Simulation summary

According to DFT (PBEsol), trigonal SrAg2Se2 [P-3m1] has a CBM effective mass of 0.07 m_e.

At the PET-OMAD-S (machine-learned potential) level, orthorhombic Ga2AlP2As [Imm2] shows a Θ_D (elastic) of 386.7 K.

According to HISS, monoclinic ordered K3AgI0.5Br1.5 [C2] has a bulk elastic modulus of 11 GPa.

According to RS-DDH, cristobalite-type PNO [I212121] (-0.8% uniaxial strain along [100]) has a calculated band gap of 8.11 eV.

According to DFT (r2SCAN), rhombohedral Ba2NF [R-3m] (at 2 GPa) has a calculated min. direct gap of 1.117 eV.

At the PBEsol+SOC level, hexagonal HfPtGa [P-6m2] shows a mean atomic volume of 16.4 Å³/atom.

At the PBEsol+D3(BJ) level, Hg2SiS4 [I-4] shows a directionally averaged hole effective mass (harmonic mean) of 0.941 m_e.

At the DFT (r2SCAN) level, hexagonal Pd3Ni3GeSi2 [P-6] shows an a-axis length of 6.159 Å, a c of 3.493 Å, a theoretical density of 9.032 g/cm3 and a mean NN distance of 2.374 Å.